Computed values

HSE06 gives Sn2Si2CGe3 (space group Cmm2) a calculated gap between filled and empty levels of 0.178 eV.

SevenNet-0 (machine-learned potential) predicts that the (100) surface of MgZnSe2 (space group Pmn21) (6.1 Å film) has a surface energy of 0.4 J/m2.

HSE06 gives a Hf substitutional on Fe (HfFe) in Ga3Fe (space group P4_2/mnm) (1 in 8) a calculated widest gap near the Fermi level of 0.531 eV and a calculated gap between filled and empty levels of 0.531 eV.

HSE06 predicts that AuNb4SiC2 (space group P-6m2) has a density of states within about 0.4 eV of the Fermi level of 0.368 states/eV per atom.

HSE06 gives the (010) facet of ReInSr2O6 (space group P2_1/c) (8.6 Å film) a calculated band gap of 1.6 eV.

LDA (VWN) predicts that Al3Fe2Ru (space group P4/mmm) has a density of states within about 0.4 eV of the Fermi level of 0.937 states/eV per atom, a spin polarisation near the Fermi level of -44.26 % and a largest spin moment on one atom of 1.180 μB.

r2SCAN predicts that a neutral vacancy on the Pd sublattice (VPd) (10-fold site) in Pd8Pt4Ba (space group C2/m) (26-atom cell, from the pure elements) has a formation energy of 1.0 eV.

PBEsol predicts that the (010) facet of AuLaS2 (space group C2/m) (11.5 Å film) has a calculated smallest direct gap of 1.448 eV.

HSE06 gives ZnRuLaBa3O8 (space group Amm2) a volume of 15 Å³/atom.

HSE06 predicts that the (110) facet of ScRbCs2F6 (space group Fm-3m) (9.9 Å film) has a mean distance to the nearest neighbour of 2.292 Å, a distance between the film's outermost nuclei of 9.078 Å and a shortest distance between two atoms of 1.975 Å.

MACE-MPA-0 (machine-learned potential) predicts that Ca3Ag7Zn2 (space group R-3m) has a formation energy of -0.3 eV/atom.

PET-OMAD-S (machine-learned potential) predicts that Te substituting for As in TaNb5AsP5 (space group P1) (1 in 4) has a substitution energy of 1.3 eV.

r2SCAN predicts that a W substitutional on Nb (WNb) (site 3 of 4) in Nb5Ta3P8 (space group Amm2) (1 in 10) has a calculated gap between filled and empty levels of 0.000 eV.

MACE-MPA-0+D3(BJ) (machine-learned potential) predicts that the (010) facet of Y2Ba2O5 (space group C2/m) (8.5 Å film) has a surface energy of 0.9 J/m2.

PET-OMat-S (machine-learned potential) predicts that the (001) surface of V3B3C (space group Cmcm) (5.9 Å film) has a surface energy of 3.4 J/m2.

PBEsol+DMFT predicts that Mg3Rh2NiIn3 (space group P-62m) has a largest lasting moment of a d shell in the paramagnet of 0.052 μB, a largest instantaneous moment of a d shell of 1.043 μB and a mass enhancement of the quasiparticles of 1.101.

PBEsol predicts that the (110) surface of Nb2Ru3In (space group P4/mmm) (6.7 Å film) has a density of states within about 0.2 eV of the Fermi level of 0.675 states/eV per atom.

PET-OMAD-S (machine-learned potential) gives the (100) facet of Rh8V (space group I4/mmm) (8.0 Å film) a surface energy of 2.7 J/m2.

HSE06 predicts that neutral Nb on the Ir site (NbIr) in Ni4IrNb (space group F-43m) (24-atom cell) has a density of states within about 0.4 eV of the Fermi level of 0.679 states/eV per atom.

PBEsol gives the (100) facet of Hg2MgSe3 (space group Imm2) (10.8 Å film) a surface energy of 0.3 J/m2.

HSE06+BSE predicts that olivine Mg2SiO4 has a refractive index at 589 nm with excitons of 1.717. Measurements on it find a refractive index of 1.66 (forsterite, at 589 nm).

mTASK gives the (11-20) facet of CuMgAs (space group P6_3mc) (4.1 Å film) an ionization energy of 3.6 eV.

MACE-MPA-0 (machine-learned potential) gives Ir4FeCr4 (space group Imm2) an elastic Debye temperature of 420.4 K.

PBEsol+D3(BJ) gives a neutral Se-on-Sb antisite (next to 1 Se and 5 Te) in a sheet of BiSbTe2Se (20-atom cell) a calculated widest gap near the Fermi level of 0.419 eV and a calculated gap between filled and empty levels of 0.000 eV.

HISS gives a neutral vacancy on the Ni sublattice (VNi) (next to 6 Co, 2 Ni and 4 Ru) in Ni2Co3Ru2 (space group Cm) (28-atom cell) (remark: doubtful: the cells may be in different spin or electronic states, so their differences needn't come from the stated change) a density of states within about 0.4 eV of the Fermi level of 0.280 states/eV per atom, a spin polarisation near the Fermi level of -26.02 %, a net spin moment of the cell of 44.84 μB and a largest spin moment on one atom of 2.337 μB.

r2SCAN+D3(BJ)-ATM gives neutral Y on the Ag site (YAg) in Ag6Y2Ca (space group P6/mmm) (27-atom cell, from the pure elements) a formation energy of 1.0 eV.

HSE06 predicts that a B substitutional on Al (BAl) (site 1 of 2) in Al3Ga2In2Sb7 (space group Imm2) (1 in 6) has a substitution energy of 2.1 eV.

optB88-vdW predicts that Ni2Cu2RhTa (space group Imm2) has a volume of 13 Å³/atom.

r2SCAN predicts that the (100) surface of ReCr2O6 (space group P42/mnm) (9.0 Å film) has a surface energy of 1.7 J/m2.

TM gives the (11-20) surface of Ba2Pt (space group R-3m) (9.0 Å film) (remark: doubtful: it includes the strain energy of another functional's geometry) a surface energy of 0.6 J/m2.

optB88-vdW predicts that the (11-20) surface of SrGa5 (space group P6/mmm) (11.4 Å film) (remark: doubtful) has a density of states within about 0.2 eV of the Fermi level of 0.510 states/eV per atom.

r2SCAN+D3(BJ) predicts that a neutral vacancy on the O sublattice (v_O) (site 8 of 8) in VTi2HfO8 (space group Cm) (36-atom cell) has a net spin moment of the cell of 5 μB and a largest spin moment on one atom of 1.448 μB.